Calculated properties

rev-vdW-DF2 gives the band of the antisymmetric Si-N stretch of NH bonded to two Si (mixed with the bend of NH bonded to two Si; one mode per cell) on amorphous Si3N4 with 4.3 F and 4.3 NH per nm² (lateral cell size 1.2 nm²) (remark: not checked against measurements; one small patch, and a learned potential made the glass) an IR intensity per cell with the field normal to the surface of 0.0 km/mol.
r2SCAN on r2SCAN+rVV10 geometries gives an O atom (bonded to H and C) of intact adsorbed acetic acid on bare Si0.5Ge0.5(100), with buckled dimers (p(2×2)) (coverage 0.82 per nm²) (remark: one random arrangement of the alloy) a ground-state Bader charge of O of -1.21 e.
rev-vdW-DF2 gives the band of the bend of SiH bonded to three Si (4 modes per cell) at the reacting site after the step SiH2Cl2(g) → SiH2Cl* + Cl* (at two bonded surface atoms (bare Ge and bare Ge)) on otherwise H-passivated (110) surface of Si (lateral cell size 1.3 nm²) (remark: the product may have lower forms) a harmonic freq. (intensity-weighted avg.) of 601 cm-1.
B3LYP-D4/C-PCM gives the second transition state in the aqueous cleavage of the Si-C bond of Si(OH)3-CH3 (a cluster model of a low-k organosilicate) by HF2⁻ (3 further explicit waters, etchant at 1 mol/L, associative path; at this point: Si-C breaks and H transfer) a d(Si–C) for the bond to the leaving group of 2.134 Å and an absolute value of the imaginary frequency of 1147 cm-1.